Formula & Symmetry & Theory & Result \\
\hline
thulium nickel arsenide Tm2NiAs2 & P6_3/mmc, hexagonal & GGA-PBE & shear modulus 48 GPa; Young's modulus 125 GPa \\
rosiaite-type strontium metaantimonate & - & PET-OMAD, quasi-harmonic to first order (on a structure that the potential relaxed and DFT didn't) & mean linear thermal expansion at 300 K by a learned potential 4.3 10⁻⁶/K; mean linear thermal expansion from 300 to 1000 K by a learned potential 5.6 10⁻⁶/K; mean Grüneisen parameter at 300 K by a learned potential 0.47; thermal expansion along a at 300 K by a learned potential 4.6 10⁻⁶/K; thermal expansion along b at 300 K by a learned potential 4.6 10⁻⁶/K; thermal expansion along c at 300 K by a learned potential 3.6 10⁻⁶/K \\
AlSi4C4N & P3m1, trigonal & HSEsol & volume 10.2 Å³ per atom \\
LiBeH3 & C2/c & r²SCAN & density 0.81 g/cm³; energy above competing phases 13 meV/atom; cohesive energy 2.74 eV/atom \\